Calculated properties

r2SCAN with half a core hole predicts that an O atom (neighbours Ga at 1.85 Å (which has 4 O), In at 2.10 Å (5 O), In at 2.14 Å (5 O)) in amorphous InGaZnO₄ (quenched structure 4, no defects, broadening of 1 eV, energy axis shifted so the ZnO peak matches experiment) (remark: not checked against measurements; a learned potential made the glass) has an oxygen K-shell absorption cross-section σ at the spectrum's only peak of 1.13 Mb.